DFT results

formula	symmetry	case	functional	remark	result
ferroelectric orthorhombic hafnia	-	carbon incorporated on the oxygen sublattice, charge +1, spin 1/2, on the O site with 4 Hf at a mean 2.18 Å, about C1 symmetry, nucleus: Hf with 7 O at 2.04 to 2.25 Å, 4.52 Å from the atom with the most spin	r2SCAN on HSE06 geometries	the electron may be partly the host's own; the isotropic part lacks core polarization	isotropic ¹⁷⁷Hf hyperfine coupling a 13.4 MHz; axial ¹⁷⁷Hf hyperfine coupling b (A∥ = a + 2b) 1.02 MHz
amorphous In-Ga-Zn-O (In:Ga:Zn = 10:1:1)	-	In atom (bonded to 6 O at 2.10 to 2.52 Å), quenched structure 4, no defects	r2SCAN with semicore states	such values missed their lab check, which had only other elements; a learned potential made the glass	quadrupole coupling C_Q of ¹¹⁵In 246 MHz
loss of one O atom from adsorbed MoO2Cl2 to the Mo(110) surface, leaving MoOCl2* and O*	-	-	harmonic transition-state theory on optB88-vdW//rev-vdW-DF2	the same calculation in rev-vdW-DF2 missed its lab check on barriers; the saddle has no imaginary mode on a rigid slab; it probably has a faster way to split; further bonds break past the saddle	log10 of the forward rate constant in s⁻¹ (200 °C) 10.3; log10 of the forward rate constant in s⁻¹ (300 °C) 10.8; log10 of the forward rate constant in s⁻¹ (400 °C) 11.1; log10 of the backward rate constant in s⁻¹ (300 °C, per site at unit coverages) 7.1; log10 of the reaction probability per collision from the gas (300 °C) 0.0
gas-phase EI fragmentation pathway HfFCl + e⁻ → HfCl + F⁺ + 2e⁻	-	-	PBE0-D3(BJ)//ωB97X-D3(BJ)	not checked against measurements	thermochemical threshold energy at 0 K 24.18 eV
extra H atom on the surface of free-standing puckered monolayer SnS	-	-	dielectric-dependent range-separated hybrid r2SCAN	such values missed their lab check	transition level above valence band (+1/-1) 1.67 eV; transition level below conduction band (+1/-1) 1.42 eV; transition level relative to the vacuum level (+1/-1) -4.01 eV
gaseous HfCp(NMe2)2⁺	-	singlet, cation of: (cyclopentadienyl)bis(dimethylamido)hafnium	ωB97X-D3(BJ)	-	zero-point energy 6.821 eV
Ge(111), with one H on each top Ge atom	-	etch step (*Ge)3GeH + HF(g) + H2O(g) → (*Ge)2GeHF + *GeH + H2O(g) (HF breaking the Ge-Ge back bond, with H2O as the proton's relay), 1.25 nm² cell	rev-vdW-DF2//r2SCAN+rVV10	r2SCAN+rVV10 missed its lab check on barriers	activation barrier (from the adsorbed state) 2.12 eV; transition-state energy (relative to the separated reactants) 1.47 eV; reverse barrier (from the adsorbed products) 1.16 eV
aqueous cleavage of the Sn-O bond of Sn(OH)3-OIn(OH)2(H2O) (a cluster model of an oxide of In, Ga, Zn or Sn, such as IGZO or ITO) by water	-	extra explicit H2O: 3, medium: pure water, reaction: hydrolysis	B3LYP-D4/C-PCM	this method missed its lab check; the metal has fewer neighbors than in many solids, so may react far more easily than its film; the metal may hold too few waters; ωB97M-V's barriers on metals are below measured ones; forms with a further bridge, which can be much lower, were left out	Gibbs energy rise at 25 °C (between the two points that set ωB97M-V's barrier) 47.7 kJ/mol
interstitial H in amorphous InGaZnO4 (cooled at 270 K/ps)	-	168-atom sample no. 4	HSE06 + transition-state theory with r2SCAN prefactors	a learned potential made the glass; the activation energy is too high, to judge by measurements; the highest saddle's energy is only estimated	activation energy of the defect's diffusivity (charge +1, 100 to 400 °C) 1.39 eV; log10 of the diffusivity's Arrhenius prefactor in cm²/s (charge +1, 100 to 400 °C) -1.9
polar orthorhombic (Pca21) Hf0.5Zr0.5O2 with Al on 3.12% of the cation sites, Sc on 3.12% of the cation sites and compensating vacancies on 1.56% of the O sites	-	stress-free, one quasi-random Hf15Zr15AlScO63 cell	r2SCAN+rVV10	not checked against measurements	Hill bulk modulus 208 GPa; Hill shear modulus 104 GPa
gas-phase dissociation MoCpH(CO) → MoCp(CO) + H	-	-	ωB97M-V//ωB97X-D3(BJ)	not checked against measurements; a ground state's spin is unsure	bond dissociation energy at 0 K 2.76 eV
porous organosilicate glass (SiCOH) with two methyl groups to three Si (modelled as Si27C18O45H54)	-	reaction Si-CH3 + H2O → Si-OH + CH4 of one molecule with one Si-CH3 bond, at one 1.83 Å bond picked for a low transition state, with the attacked Si bonded to 3 O and 1 C, and the leaving C to 3 H and 1 Si at angles of 110°, 110° and 112° to the bond	r2SCAN+rVV10	this method missed its lab check on reaction energies; the glass is a bond-switching model	reaction energy (from the free gas and the empty glass, with the by-product removed to the gas, negative if favourable) -1.14 eV
shandite-type Sn2Ni3S2	-	r2SCAN-relaxed structure	HSE06 + Boltzmann transport with a constant mean free path	the same calculation in r2SCAN missed its lab check	ordinary weak-field Hall coefficient at 295 K (negative if electron-like) (field along a) -1.70 ×10⁻¹⁰ m³/C; ordinary weak-field Hall coefficient at 295 K (negative if electron-like) (field along c) -2.47 ×10⁻¹⁰ m³/C; ordinary weak-field Hall coefficient at 295 K (negative if electron-like) (averaged over directions) -1.96 ×10⁻¹⁰ m³/C
oxygen vacancy in amorphous gallium–zinc oxide (Ga:Zn atomic ratio 1:5)	-	150-atom supercell, sample 6	DD-PBE0 + transition-state theory with r2SCAN prefactors	a learned potential made the glass; not checked against measurements; corrected for the glass's own relaxation	log10 of the defect's diffusivity in cm²/s (at 100 °C, Fermi level at the conduction band minimum, with trapping at charge 0) -28.4; log10 of the defect's diffusivity in cm²/s (at 200 °C, Fermi level at the conduction band minimum, with trapping at charge 0) -22.4; log10 of the defect's diffusivity in cm²/s (at 300 °C, Fermi level at the conduction band minimum, with trapping at charge 0) -18.5; log10 of the defect's diffusivity in cm²/s (at 400 °C, Fermi level at the conduction band minimum, with trapping at charge 0) -15.7
a-Ga-Zn-O (cation ratio Ga:Zn = 5:1)	-	Zn atom (bonded to 4 O at 1.92 to 2.08 Å) (the higher in coupling of 2 such), quenched structure 2, no defects	r2SCAN with semicore states	such values missed their lab check; a learned potential made the glass	quadrupole coupling C_Q of ⁶⁷Zn 22.4 MHz
cyclo[CCCH2CCHCHCHCH]* isomerization to CH2CCHCHCHCHCC* over Si-terminated PtSi(011) (indexed with b < a < c)	-	-	r2SCAN+rVV10//rev-vdW-DF2	the same calculation in rev-vdW-DF2 missed its lab check	activation barrier from the adsorbed reactant 0.56 eV
gaseous GeHI3	-	name: triiodogermane	binary-encounter-Bethe (BEB) theory on Hartree-Fock orbitals with an ωB97M-V threshold	not checked against measurements	total electron-impact ionization cross section at 70 eV 18.4 Å²; total electron-impact ionization cross section at 100 eV 16.7 Å²; total electron-impact ionization cross section at 200 eV 12.1 Å²; total electron-impact ionization cross section at 500 eV 6.56 Å²; total electron-impact ionization cross section at 1000 eV 3.86 Å²
the gas-phase dissociative ionization e⁻ + FeF(CO)3 → Fe(CO)3⁺ + F + 2 e⁻	-	-	PBE0-D3(BJ)//ωB97X-D3(BJ)	not checked against measurements; a ground state's spin is unsure	thermochemical threshold energy at 0 K 11.39 eV
dissociative electron attachment to gas-phase CoCl2Br yielding Br⁻ and CoCl2	-	-	CCSD(T)//ωB97X-D3(BJ)	not checked against measurements; some of this molecule's thresholds have a large triples correction	thermochemical threshold energy at 0 K -1.99 eV
a-In-Ga-O (cation ratio In:Ga = 1:1)	-	O atom (bonded to 2 In and 1 Ga at 1.82 to 2.14 Å), quenched structure 2, no defects	DFT-r2SCAN	such values missed their lab check; a learned potential made the glass	quadrupole coupling C_Q of ¹⁷O 5.73 MHz; field-gradient asymmetry η 0.35
hydroxylated m-ZrO2(-111), bridging OH coverage 4.5 nm⁻²	-	reaction C2H3O2* + H2 → AcOH + H* at a full inhibitor layer of acetic acid (bound by AcOH + OH* → C2H3O2* + H2O; 4.5 per nm²), supercell area 1.33 nm², p_gas = 10 Pa	transition-state theory on optB88-vdW//r2SCAN+rVV10	r2SCAN+rVV10 missed its lab check on layers' densities and losses; an unconfirmed saddle; the loss may only thin the layer; with estimated vibrations	log10 of the net rate per site in s⁻¹, ignoring competing reactions (150 °C) -20.7; log10 of the net rate per site in s⁻¹, ignoring competing reactions (250 °C) -15.2; log10 of the net rate per site in s⁻¹, ignoring competing reactions (350 °C) -11.6; log10 of the net rate per site in s⁻¹, ignoring competing reactions (450 °C) -8.9
gaseous AlCl2(OtBu)⁺	-	doublet, cation of: (tert-butoxo)dichloroaluminium	ωB97X-D3(BJ)	-	Al-Cl distance (center to ligand) 2.032 Å; Al-O distance 1.785 Å; Cl-Al-Cl angle 134 degrees; Cl-Al-O angle 113 degrees
gallium(III) arsenide	F-43m, #216	ordered substitutional alloy with C occupying 1/8 of the Ga sites, cell formula Ga7CAs8, SG F-43m, charge 0, shear plane (111), shear direction [11-2], other σij = 0	DFT-r2SCAN	-	true shear stress (at 1.4% shear strain) 0.49 GPa; true shear stress (at 3.5% shear strain) 1.19 GPa; true shear stress (at 7% shear strain) 2.24 GPa; true shear stress (at 10.5% shear strain) 3.12 GPa; true shear stress (at 14% shear strain) 3.85 GPa; true shear stress (at 17.5% shear strain) 4.45 GPa
amorphous Al2O3 surface with an OH density of 7.2 nm⁻²	-	reaction C6H4N3* + H2 → benzotriazole + H* at a full inhibitor layer of benzotriazole (bound by benzotriazole + OH* → C6H4N3* + H2O; 3.6 per nm²), supercell area 1.11 nm², p_gas = 10 Pa	transition-state theory on r2SCAN+rVV10	this method missed its lab check on layers' densities and losses; one patch of a glass that a learned potential made; other bonds change too; the slab has a lower form	log10 of the reverse rate constant in s⁻¹ (250 °C) 4.7; Arrhenius activation energy of desorption of the gaseous product (250 °C) 1.34 eV; log10 of the prefactor of desorption of the gaseous product in s⁻¹ (250 °C) 18.1; log10 of the rate constant of desorption of the gaseous product in s⁻¹ (250 °C) 5.2; log10 of the reaction probability per collision (250 °C) -17.3